Computed values

## amorphous indium gallium oxide with an atomic In:Ga ratio of 1:2, O atom (bonded to 1 In and 2 Ga; 3.63 Å from the defect) at interstitial H (charge +1; as a hydroxyl; nearest metals Ga at 2.5 Å, Ga at 2.7 Å, Ga at 2.7 Å, In at 2.7 Å and Ga at 3.3 Å)
HSE06 on r2SCAN geometries results
remark: such values missed their lab check; a learned potential made the glass
¹⁷O C_Q: 4.38 MHz

## ZrN (zirconium mononitride) (space group Fm3̄m), under [111] uniaxial tensile stress
DFT (r2SCAN) results
remark: past the first instability in r2SCAN
true stress σ at a tensile strain of 20%: 61.4 GPa
true stress σ at a tensile strain of 22.5%: 67.5 GPa
true stress σ at a tensile strain of 25%: 73.1 GPa
true stress σ at a tensile strain of 27.5%: 78.1 GPa
true stress σ at a tensile strain of 30%: 82.5 GPa
true stress σ at a tensile strain of 32.5%: 86.3 GPa

## Mg3CdTe4 (space group P-43m), Si on Cd's site, an ordered alloy
DD-RSH-CAM results
FWHM at 300 K of the luminescence from hole capture by a centre of charge 0: 0.37 eV

## dissociation of adsorbed SiF into adsorbed F and Si on the Co/Si-terminated CoSi₂(110) surface
rev-vdW-DF2 results
remark: this method missed its lab check
E_a from the adsorbed reactant: 1.44 eV

## cubic diamond (carbon), substitutional Na, charge 0, spin 3/2, about Td symmetry, nucleus: C with 3 C at 1.48 Å and 1 Na at 1.90 Å, with the most spin, mean of 4 alike
hybrid DFT (HSE06) results
¹³C hyperfine tensor eigenvalue with the smallest absolute value: 6.68 MHz
A(¹³C) principal value (second largest in magnitude): 6.68 MHz
¹³C hyperfine tensor eigenvalue with the largest absolute value: 72.1 MHz
core-polarization contribution to the ¹³C isotropic hyperfine coupling constant: -25.9 MHz

## (100) face of silicon in the 2×1 reconstruction, with each dimer passivated by one NH₂ and one H and NH₂ confined to one side of the row, etch step (*Si)2(*SiH)Si(NH2) + HF(g) + H2O(g) → (*Si)2SiF(NH2) + *SiH2 + H2O(g) (HF breaking the Si-Si dimer bond, with H2O as the proton's relay), simulation box with 1.18 nm² in-plane area
transition-state theory on HSE06-D3(BJ)//r2SCAN+rVV10 results
remark: r2SCAN+rVV10 missed its lab check on barriers
log10 of the elementary-step rate constant in s⁻¹ from the adsorbed state at T = 25 °C: -22.4
log10 of the elementary-step rate constant in s⁻¹ from the adsorbed state at T = 250 °C: -7.2
log10 of the elementary-step rate constant in s⁻¹ from the adsorbed state at T = 600 °C: 0.9

## reaction MoCp(CO)2(NO)* + O* → Mo(cyclo[CCHCHCHCH])(CO)2(NO)* + OH* on Mo(110) precovered with 4.6 O per nm², slab area 1.75 × 10⁻¹⁴ cm² per cell
optB88-vdW//rev-vdW-DF2 results
remark: the same calculation in rev-vdW-DF2 missed its lab check on clean surfaces' barriers; the barrier may be too high, as the path starts above the reactants' lowest state; the clean surface's cell may differ in width
E_TS(covered) − E_TS(clean), both relative to the gas phase: 0.67 eV

## bond-breaking step that turns adsorbed CH₃CH into adsorbed CH₂CH plus hydrogen adatom on Hf/N-terminated HfN(100)
harmonic transition-state theory on optB88-vdW//rev-vdW-DF2 results
remark: the same calculation in rev-vdW-DF2 missed its lab check on barriers
log10 of the forward rate constant in s⁻¹ at 200 °C: 7.4
log10 of the forward rate constant in s⁻¹ at 300 °C: 8.3
log10 of the forward rate constant in s⁻¹ at 400 °C: 8.9
log10(k_rev/s⁻¹) at 300 °C, per site at unit coverages: 4.7